{"compound": "O₃ adsorbate on Ru(0001) with a preadsorbed chd density of 1.9 nm⁻²", "system": "1.59 nm² cell, chd: 1,3-cyclohexadiene", "method": "rev-vdW-DF2", "remark": "includes a transfer of charge that depends on the cell, and is probably overstated; an adsorbed state may be short-lived; only a state on top of the layer, and a chemisorbed one may have been missed; it may split as it lands", "maximum O–O bond distance in the adsorbate [angstrom]": 1.35}